Calculated properties

* Si dangling-bond defect of the N_2O≡Si type near the interface of Si4O5N2 on Si(001), distance from interface 1 into the amorphous Si4O5N2: 4.1 Å: TASK (remark: one site in one model; shallow levels aren't counted) equilibrium charge state for any Fermi level position in the Si gap 0.00 e